First-principles data

Calculations on 4H-SiC, doped with 10^20.2 cm⁻³ Al, grown at 2200 °C with anion share 1 with VASP (PBEsol with hybrid band edges) yield a log10 of the free hole concentration p in cm⁻³ of 17.84, a log10 of the compensating charge concentration in cm⁻³ of 17.87 and a μ − μ$_{sat}$ of -0.126 eV.